First-principles data

| Compound | System | Theory | Remark | Quadrupole coupling C_Q of ¹⁷O [MHz] |
|---|---|---|---|---|
| a-InGaZnO4 (low density, 4.75 g/cc) | O atom (bonded to 2 In, 1 Ga and 1 Zn; to 2 In and 1 Zn without the defect; 3.03 Å from the defect) at interstitial H (charge -1; as a hydroxyl; nearest metals Zn at 2.4 Å, In at 2.7 Å, Ga at 3.0 Å, Zn at 3.4 Å and Zn at 4.0 Å) | HSE06 on r2SCAN geometries | such values missed their lab check; a learned potential made the glass; metals trap two of the electrons, and in HSE06 such forms are almost never as stable as charge +1; includes a lasting rearrangement of the glass | 3.93 |
| amorphous GaZnO_x (Ga/Zn = 5/1) | O atom (bonded to 3 Ga; 3.92 Å from the defect) at an O vacancy holding one H (charge -1; as H on metal; the missing O was bonded to 3 Ga; nearest metals Ga at 1.5 Å, Ga at 1.7 Å, Ga at 1.9 Å, Ga at 3.3 Å and Ga at 3.5 Å) | HSE06 on r2SCAN geometries | such values missed their lab check; a learned potential made the glass; metals trap two of the electrons, and in HSE06 such forms are almost never as stable as charge +1 | 6.54 |